Y3NiZn3Si2 (P-62m) / r2SCAN / density: 5.76 g/cm³ / energy above competing phases: 28 meV/atom / cohesive energy: 4.06 eV/atom / states at Fermi level: 0.39 per eV per atom
Cs3Cl4 (P4/mmm, no. 123) / PBE / volume: 51 Å³ per atom